As measured, ZnO (wurtzite, P63mc) has a band gap of 3.37 eV. Calculations on zinc monoxide (space group P6_3/m) with LDA yield a calculated bandgap energy of 1.0 eV. With N12-SX, we obtain for ordered Mg0.5Hg0.5Se0.75Te0.25 (space group R3m) (same cell size and shape as Cd2Hg2Se3Te) a calculated bandgap energy of 0.8 eV. With HSE, we obtain for Cd2HgZn3Te6 (space group P3m1) a calculated bandgap energy of 1.2 eV. Calculations on LuBiO3 (space group R-3) with PBE0 yield a calculated bandgap energy of 4.4 eV.